DFT results

Compound, Space group, System, Method, Energy of formation of a 5 nm nanocrystal based on surface slabs optimised with an ML potential instead of DFT [eV/atom]
Ni3 Sn1 Te2, "P6₃/mmc, no. 194", -, "r2SCAN, with faces that a learned potential relaxed and DFT didn't", -0.066
ScNbO4, P-1, -, "r2SCAN, with faces that a learned potential relaxed and DFT didn't", -3.157
NaLa, P-3m1, face: (0 0 1), "BEEF-vdW, with faces that a learned potential relaxed and DFT didn't", 0.181
Mg1 Zr1, "P3̄m1, no. 164", face: (0 0 1), "r2SCAN, with faces that a learned potential relaxed and DFT didn't", 0.259
I1 Ni2 Y2, "P6₃/mmc, no. 194", -, "r2SCAN, with faces that a learned potential relaxed and DFT didn't", -0.554
Ba1 Gd1 Sb1, "I4/mmm, no. 139", face: (0 0 1), "r2SCAN+rVV10, with faces that a learned potential relaxed and DFT didn't", -0.881
GdO(OH), P21/m, -, "r2SCAN, with faces that a learned potential relaxed and DFT didn't", -2.710
Ca1 F4 Mg1, "I4₁/a, no. 88", -, "r2SCAN, with faces that a learned potential relaxed and DFT didn't", -3.917
Cu1 Li1 O2, "C2/m, no. 12", -, "r2SCAN, with faces that a learned potential relaxed and DFT didn't", -1.185
rutile-type PdF2, P42/mnm, -, "r2SCAN, with faces that a learned potential relaxed and DFT didn't", -1.340
Eu1 F3, "P6₃/m, no. 176", -, "r2SCAN, with faces that a learned potential relaxed and DFT didn't", -3.901
Sb1 Te1 Y1, "I4/mmm, no. 139", face: (0 0 1), "r2SCAN+rVV10, with faces that a learned potential relaxed and DFT didn't", -1.129
BaYSb, I4/mmm, face: (0 0 1), "r2SCAN+rVV10, with faces that a learned potential relaxed and DFT didn't", -0.857
Ba2 Be1 I2 Pt2, "I4/mmm, no. 139", -, "r2SCAN, with faces that a learned potential relaxed and DFT didn't", -1.148
Ni2GeTe, P3m1, face: (0 0 1), "r2SCAN, with faces that a learned potential relaxed and DFT didn't", 0.046
CsYCu2P2, P-3m1, face: (0 0 1), "BEEF-vdW, with faces that a learned potential relaxed and DFT didn't", -0.595
C6 Ca2 Ga1 Ir1, "P6̄m2, no. 187", -, "r2SCAN, with faces that a learned potential relaxed and DFT didn't", -0.143
Cu1 I1 P2 Y2, "R3m, no. 160", -, "r2SCAN+rVV10, with faces that a learned potential relaxed and DFT didn't", -1.225
ZrBH, R-3m, -, "PBEsol, with faces that a learned potential relaxed and DFT didn't", -0.702
Ti3Cd2, P-3m1, face: (0 0 1), "r2SCAN, with faces that a learned potential relaxed and DFT didn't", 0.239
Br1 Gd3 O4, "P4/mmm, no. 123", -, "r2SCAN, with faces that a learned potential relaxed and DFT didn't", -3.309
PrP5, P21/m, -, "r2SCAN, with faces that a learned potential relaxed and DFT didn't", -0.491
C1 Gd2 I1, "R3̄m, no. 166", -, "r2SCAN, with faces that a learned potential relaxed and DFT didn't", -0.725
xenotime ErPO₄, -, -, "r2SCAN, with faces that a learned potential relaxed and DFT didn't", -3.226
Hf1 Pb1 S3, "Pnma, no. 62", -, "r2SCAN, with faces that a learned potential relaxed and DFT didn't", -1.277
C2 I1 P1 Sc4, "R3̄m, no. 166", -, "r2SCAN+rVV10, with faces that a learned potential relaxed and DFT didn't", -0.929
B1 O3 Tm1, "Cmcm, no. 63", -, "r2SCAN, with faces that a learned potential relaxed and DFT didn't", -3.334
Cd3 Zn1, "P6₃/mmc, no. 194", face: (0 0 1), "r2SCAN, with faces that a learned potential relaxed and DFT didn't", 0.171
ScZrCH, "P3m1, no. 156", face: (0 0 1), "BEEF-vdW, with faces that a learned potential relaxed and DFT didn't", -0.403
Ba1 Ga1 Ge1 H1, "P3m1, no. 156", face: (0 0 1), "r2SCAN, with faces that a learned potential relaxed and DFT didn't", -0.466
matlockite-type CaHCl, -, face: (0 0 1), "r2SCAN, with faces that a learned potential relaxed and DFT didn't", -1.684
Cs1 Ni2 P2 Zr1, "P3̄m1, no. 164", face: (0 0 1), "r2SCAN, with faces that a learned potential relaxed and DFT didn't", -0.682